Computed values

alpha-Al₂O₃ (#167), Al-site Sb, charge -3, spin 1/2, about C1 symmetry, nucleus: Al with 6 O at 1.82 to 1.99 Å, 4.65 Å from the atom with the most spin
functional: hybrid DFT (HSE06)
remark: this charge is never the stable one
²⁷Al quadrupolar coupling constant: -4.13 MHz
asymmetry parameter η: 0.49
spin density integrated over the atom's Voronoi cell: 0.008 electrons
atomic s spin population ρs (PAW sphere): 0.003 electrons
PAW-sphere p spin population of the atom: 0.003 electrons
atomic d spin population ρd (PAW sphere): 0.001 electrons

w-AlN, H–H complex (Hᵢ–Hᵢ), charge -1, spin 1/2, about C3v symmetry, nucleus: Al with 4 N at 1.88 to 1.89 Å, 3.83 Å from the atom with the most spin, mean of 3 alike
functional: DD-PBE0 on HSE06 geometries
remark: this charge is never the stable one
²⁷Al quadrupolar coupling constant: 0.59 MHz
spin density integrated over the atom's Voronoi cell: 0.003 electrons